{"formula": "corundum-type gallium(III) oxide", "case": "Mo at an interstitial site (Mo_i)", "xc": "DFT (r2SCAN)", "remark": "the spin is unsure; a lower state may be missing; the guest may have taken a host atom's site", "local magnetic moment on the Mo atom in charge state +3, within its PAW sphere [μ_B]": 2.53}
{"formula": "a-Na2Si2O5", "case": "reaction Na-O + H2O → Na-OH + H-O of one molecule with one Na-O bond, one representative site: d(Na–O) = 2.2 Å, attacked Na neighbors 6 O, leaving O neighbors 1 Si + 3 Na, ∠Na–O–X = 93°, 103°, 124° from this bond", "xc": "transition-state theory on r2SCAN+rVV10", "remark": "not checked against measurements; a learned potential made the glass; other bonds change too; the search is unsure in glasses with a metal; includes the molecule's move from another atom, where it may react more easily; the attacked bond doesn't fully break; no tunnelling or back reaction", "log₁₀ of the elementary-step rate constant in s⁻¹ once the molecule has reached the bond, at 400 °C": 4.1, "log₁₀ of the elementary-step rate constant in s⁻¹ once the molecule has reached the bond, at 900 °C": 7.9}
{"formula": "polar orthorhombic (Pca21) ZrO2 with Cd on 3.12% of the cation sites and compensating vacancies on 1.56% of the O sites", "case": "σ = 0, Zr31CdO63 SQS (one configuration), monodomain, direction 1 = longest axis, direction 3 = +P defined from the fluorite structure", "xc": "DFT (r2SCAN)", "remark": "not checked against measurements", "piezoelectric coefficient e33 [C m⁻²]": -1.26, "piezoelectric coefficient e31 [C m⁻²]": -1.67, "piezoelectric coefficient e32 [C m⁻²]": -1.82, "piezoelectric coefficient e15 [C m⁻²]": -0.25, "piezoelectric coefficient e24 [C m⁻²]": 0.68}
{"formula": "iridium (Ir)", "sg": "Fm-3m, no. 225", "case": "Ti_Ir at the 1/2⟨110⟩ edge dislocation, b = 1/2⟨110⟩, line direction ⟨112⟩, slip plane (111), defect spacing of 9.4 Å along the line", "xc": "RPBE on PBEsol geometries", "remark": "the same calculation in r2SCAN missed its lab check in other metals", "binding energy to the dislocation (positive = attractive) [eV]": 0.47}
{"formula": "an adlayer of SiH3 on W(110)", "case": "1.14 nm² cell", "xc": "optB88-vdW//rev-vdW-DF2", "remark": "at best metastable in rev-vdW-DF2", "mean formation energy per adsorbate at 5.3 per nm², against SiH4(g) and H2(g) [eV]": -2.15, "mean formation energy per adsorbate at 6.1 per nm², against SiH4(g) and H2(g) [eV]": -1.94, "mean formation energy per adsorbate at 7.0 per nm², against SiH4(g) and H2(g) [eV]": -1.55}
{"formula": "gaseous TiCl(NMe2)2⁺", "case": "cation of: chlorobis(dimethylamido)titanium", "xc": "ωB97M-V//ωB97X-D3(BJ)", "multiplicity of the most stable spin state": 1}
{"formula": "amorphous gallium zinc oxide with an atomic Ga:Zn ratio of 1:2", "case": "Ga atom (bonded to 5 O; 2.57 Å from the defect) at interstitial H (charge -1; as a hydroxyl; nearest metals Ga at 2.3 Å, Ga at 2.5 Å, Ga at 2.6 Å, Zn at 3.1 Å and Zn at 3.1 Å)", "xc": "DFT (r2SCAN)", "remark": "such values missed their lab check; a learned potential made the glass; metals trap two of the electrons, and in HSE06 such forms are almost never as stable as charge +1", "⁷¹Ga C_Q [MHz]": 12.6, "asymmetry parameter η of the electric field gradient tensor": 0.65}
{"formula": "isolated neutral Ti–Zr atom pair", "case": "lowest electronic state identified", "xc": "scalar-relativistic r2SCAN", "energy of the highest occupied orbital at an internuclear distance of 1.2 Å [eV]": -3.97, "energy of the highest occupied orbital at an internuclear distance of 1.3 Å [eV]": -3.62, "energy of the highest occupied orbital at an internuclear distance of 1.4 Å [eV]": -3.11, "energy of the highest occupied orbital at an internuclear distance of 1.5 Å [eV]": -2.75, "energy of the highest occupied orbital at an internuclear distance of 1.6 Å [eV]": -2.57, "energy of the highest occupied orbital at an internuclear distance of 1.8 Å [eV]": -3.38}
{"formula": "reaction Al(hfac)I* → Al(hfac)* + I* on Al-terminated θ-CuAl2(001)", "case": "hfac: hexafluoroacetylacetonate", "xc": "harmonic transition-state theory on optB88-vdW//rev-vdW-DF2", "remark": "the same calculation in rev-vdW-DF2 missed its lab check on barriers", "200 °C forward rate constant, log10(k/s⁻¹)": 5.3, "300 °C forward rate constant, log10(k/s⁻¹)": 6.7, "400 °C forward rate constant, log10(k/s⁻¹)": 7.7, "base-10 logarithm of the per-site reverse rate constant in s⁻¹ at 300 °C and unit coverages": 12.8}
{"formula": "gaseous MoOCl(OEt)⁻", "case": "doublet, anion of: chloro(ethoxo)oxomolybdenum", "xc": "ωB97X-D3(BJ)", "energy of zero-point vibrations [eV]": 2.002}
{"formula": "O vacancy with added F near the amorphous HfO2/amorphous InGa3Zn2O8 interface", "case": "depth in a-HfO2 = 5.8 Å, relative to interface 1", "xc": "hybrid DFT (HSE06)", "remark": "one site in one model; a lower structure may be missing; not checked against measurements", "F binding energy with EF at the valence band edge of a-InGa3Zn2O8 (free-atom reference, positive = bound) [eV]": 2.20, "energy released on binding a free F atom, with the Fermi level at mid-gap of amorphous InGa3Zn2O8 [eV]": 3.63, "binding energy Eb referenced to an isolated F atom, positive for a bound state, for the Fermi level at the conduction band minimum of amorphous InGa3Zn2O8 [eV]": 5.06}
{"formula": "alpha-quartz silica", "sg": "P3_221, no. 154", "case": "complex of H at an interstitial site and an As atom occupying a Si lattice site (H_i–As_Si), net magnetization 1 μB (q = -1), 0 μB (q = -2), metastable geometry for q = -2", "xc": "DFT (r2SCAN)", "remark": "it has rearranged away from the named sites; one charge is never the lowest (negative U); the pair isn't bound at some charges; one charge would lose its carrier to a band; this method missed its lab check", "trap level Et − Ev (-/2-) [eV]": 6.64, "trap depth Ec − Et (-/2-) [eV]": -0.04}
{"formula": "Mo(N(CH3)2)4 adsorbed on Mo(110) precovered with 3.4 C2H5 per nm²", "case": "1.75 nm² cell", "xc": "rev-vdW-DF2", "shortest adsorbate-surface Mo-Mo bond length [Å]": 2.65, "shortest adsorbate-to-substrate N–Mo bond distance [Å]": 2.19, "max. Mo-N bond length (adsorbate) [Å]": 2.19, "max. C-N bond length (adsorbate) [Å]": 1.48}
{"formula": "Si(111) with a monolayer of H (one on each outermost Si atom)", "case": "etch step (*Si)SiH2(OH) + HCl(g) → *SiH + SiH2Cl(OH)(g) (HCl breaking the last Si-Si back bond), 1.15 nm² surface cell", "xc": "rev-vdW-DF2//r2SCAN+rVV10", "remark": "r2SCAN+rVV10 missed its lab check on barriers", "reaction barrier measured from the adsorbed initial state [eV]": 1.33, "saddle-point energy relative to the separated-reactant asymptote [eV]": 1.01, "reverse activation energy relative to the adsorbed products [eV]": 1.95}
{"formula": "antipolar orthorhombic (Pbca) Hf0.5Zr0.5O2 doped with 3.12 cat.% Ca, charge-compensated by oxygen vacancies on 1.56% of the O sites", "case": "lattice-matched to the polar phase's (111) plane under -2% biaxial strain, own minimum-energy orientation, cation disorder from a single Zr16Hf15CaO63 SQS", "xc": "DFT-LDA", "remark": "not checked against measurements", "minimum pseudocubic lattice parameter [Å]": 4.945, "intermediate pseudocubic lattice parameter [Å]": 5.007, "length of the longest pseudocubic cell edge [Å]": 5.160}
{"formula": "amorphous indium zinc oxide with an atomic In:Zn ratio of 1:1", "case": "In atom (bonded to 5 O; 3.05 Å from the defect) at interstitial H (charge -1; as a hydroxyl; nearest metals In at 2.6 Å, In at 2.6 Å, Zn at 2.7 Å, In at 2.7 Å and Zn at 2.7 Å)", "xc": "HSE06 on r2SCAN geometries", "remark": "such values missed their lab check, which had only other elements; a learned potential made the glass; the structure isn't a minimum in HSE06; it may ionize in a larger cell; metals trap two of the electrons, and in HSE06 such forms are almost never as stable as charge +1; includes a lasting rearrangement of the glass", "¹¹⁵In C_Q [MHz]": -319}
{"formula": "dissociative electron ionisation of an isolated IrO2Cl2 molecule giving neutral IrOCl2, O⁺ and 2 outgoing electrons", "xc": "ωB97M-V//ωB97X-D3(BJ)", "remark": "not checked against measurements", "thermochemical threshold at 0 K [eV]": 16.68}
{"formula": "the gas-phase reaction Cu(Me-amd)2 + H2O → Cu(OH)(Me-amd) + HMe-amd", "case": "Me-amd: N,N'-dimethylacetamidinato", "xc": "PBE0-D3(BJ)", "remark": "not checked against measurements; the saddle lies below the separated products; the reactants first form a complex; the barrier from the reactants' complex may be much higher", "single-step enthalpy barrier at 298 K from separated reactants [kJ/mol]": -5.8, "ΔS^‡ of the elementary step at 298 K and 1 bar, vs. separated reactants [J/(mol K)]": -162}
{"formula": "a-ZrO2", "case": "one He atom, most stable site in a single supercell, center 2.2 Å from the nearest unperturbed host atom, shortest guest–host distance d(He–O) = 2.33 Å, static", "xc": "r2SCAN+rVV10", "remark": "a learned potential made the glass", "q_Bader(He) [e]": -0.04, "max. atomic displ. (host atoms) [Å]": 0.13, "glass deformation energy E_def [eV]": 0.04}
{"formula": "the reaction Ti(Cp)* → Ti* + (Cp)* on Al-terminated Al3Ti(110)", "xc": "rev-vdW-DF2", "remark": "this method puts whole depositions too far uphill", "ΔE_rxn (species adsorbed separately) [eV]": 2.01}
{"formula": "gaseous GaH3(C2H4)⁺", "case": "doublet, rearranged, cation of: (ethylene)trihydridogallium", "xc": "ωB97X-D3(BJ)", "Ga-H distance (min.) [Å]": 1.531, "Ga-C distance (min.) [Å]": 2.281}
{"formula": "gaseous RhH(C2H4)(acac)Cl", "case": "acac: acetylacetonate", "xc": "ωB97X-D3(BJ)", "remark": "a species has a lower, rearranged form", "dipole moment [D]": 5.90}
{"formula": "fcc Cu(111) / bcc Mo(110) junction", "case": "listed bottom to top, common cell with 11:9 surface unit cells, peak strain 1%, successive crystals' close-packed directions rotated 5°", "xc": "RPBE", "remark": "the same calculation in r2SCAN missed its lab check; an idealized interface", "Wad of the Cu/Mo interface with Cu below [J/m^2]": 2.86}
{"formula": "ruthenium monosilicide (RuSi)", "sg": "Pm-3m, no. 221", "case": "suspended 0.57 nm diameter [100]-oriented nanowire, 6 atoms per unit cell, composition Ru3Si3", "xc": "PBEsol on rescaled r2SCAN geometries", "remark": "this method missed its lab check on elements' work functions", "workfunction ϕ [eV]": 4.20}